Computed values

HF2⁻-mediated Si–O bond scission in aqueous Si(OH)3-OGa(OH)2(H2O) (a molecular model of gallium silicate), 3 further explicit waters, etchant at 1 mol/L, associative path / LC-ωPBE-D3(BJ)/SMD//B3LYP-D4 (remark: this method missed its lab check; the metal has fewer neighbors than in many solids, so may react far more easily than its film; the metal may hold too few waters; forms with a further bridge, which can be much lower, were left out) / Gibbs free energy barrier at 25 °C (largest rise from the reactants or any preceding minimum) 42.2 kJ mol⁻¹ / log10 of the pseudo-first-order Eyring rate constant per bond in s⁻¹ at 25 °C and 1 mol/L etchant 5.4
aqueous cleavage of the Si-Si bond of SiH2(NH2)-SiH3 (a cluster model of silicon-rich nitride) by F⁻, 3 further explicit waters, etchant at 1 mol/L, an alternative to the lowest path found, associative path / ωB97M-V/SMD//B3LYP-D4 (remark: this method missed its lab check; rough, as a constrained structure stands in for a saddle) / Gibbs free energy barrier at 25 °C (largest rise from the reactants or any preceding minimum) 69.8 kJ mol⁻¹